compound, system, functional, remark, "O 1s binding energy shift in the initial-state approximation, relative to the O mean in the pristine film [eV]", "O 1s BE shift (initial state only, same atom, defective minus pristine) [eV]"
glassy InGaZnO₄, "O atom (bonded to 1 In and 2 Zn; 3.81 Å from the defect) at interstitial H (charge +1; as a hydroxyl; nearest metals Ga at 2.3 Å, In at 2.7 Å, In at 2.8 Å, Ga at 2.8 Å and In at 3.0 Å)", r²SCAN, "not checked against measurements; a learned potential made the glass; without the cell's charged background, about 0.2 eV higher per unit of positive charge; with the core hole its sign may differ", -0.45, 0.07